- H-decorated V_O near the interface between HfO₂ and GaN(0001), 0.8 Å into amorphous HfO₂ from interface 1 (Ga face, (0001), of GaN): HISS (remark: one site in one model; one charge is only metastable; includes a wider rearrangement of the stack; the same calculation in HSE06 missed its lab check) transition level above valence band of GaN (+1/0) 5.18 eV
- F-decorated V_O near the interface between Al₂O₃ and GaN(0001), 1.1 Å into amorphous Al₂O₃ from interface 1 (Ga face, (0001), of GaN): HISS (remark: one site in one model; a metastable level in HSE06; includes a wider rearrangement of the stack; the same calculation in HSE06 missed its lab check) transition level above valence band of GaN (+1/0) 4.06 eV
- near-interface H interstitial at coherently strained Al₀.₅Ga₀.₅N on GaN(0001), 2.4 Å into the Al0.5Ga0.5N from interface 1, the Ga face, (0001), of GaN against Al0.5Ga0.5N, bonded to 1 N at charge +1, bonded to 1 Al + 2 Ga at charge -1: TASK (remark: one site in one model; one charge is only metastable; the same calculation in HSE06 missed its lab check) transition level above valence band of GaN (+1/0) 3.24 eV
- interstitial hydrogen near the interfaces of SiO₂ with the two polar faces of GaN, 1.2 Å into GaN, measured from its Ga-face (0001) junction with SiO₂ (interface 1), N coordination 1 at defect charge +1, Ga coordination 1 at defect charge -1: HSE06 (remark: one site in one model; its depth differs with its charge; this method missed its lab check) transition level above valence band of GaN (+1/-1) 1.85 eV, transition level below conduction band of GaN (+1/-1) 1.36 eV, transition level above valence band of amorphous SiO2 (+1/-1) 2.89 eV, transition level below conduction band of amorphous SiO2 (+1/-1) 4.59 eV
- an N vacancy near the interface of Si3N4 on GaN(1-100), 6.3 Å into the GaN from interface 2, at a site bonded to 4 Ga: HISS (remark: one site in one model; the same calculation in HSE06 missed its lab check) transition level above valence band of GaN (+1/0) 3.51 eV, transition level above valence band of GaN (0/-1) 3.60 eV
- an N vacancy with added 2 H near the interface of Al2SiO5 on GaN(0001), 1.5 Å into the GaN from interface 1, the Ga face, (0001), of GaN against Al2SiO5: r²SCAN (remark: one site in one model; the defect moves or rebonds away from this site; includes a wider rearrangement of the stack; its depth differs with its charge; the same calculation in HSE06 missed its lab check) transition level above valence band of GaN (+3/+1) 1.18 eV
- a Ga vacancy with added H near the interface of pseudomorphic Al0.25Ga0.75N on GaN(0001), 4.2 Å into the Al0.25Ga0.75N from interface 1, the Ga face, (0001), of GaN against Al0.25Ga0.75N: HSE06 (remark: one site in one model; this method missed its lab check) transition level above valence band of GaN (0/-1) 1.28 eV, transition level above valence band of GaN (-1/-2) 1.68 eV